DFT results

LiGaO2 (I-42d) was studied in r2SCAN+D3(BJ), where its static dielectric constant equals 6.5. Experimentally, LiGaO2 (Pna21) has a static permittivity of 8.5 (for longitudinal-wave transducer element).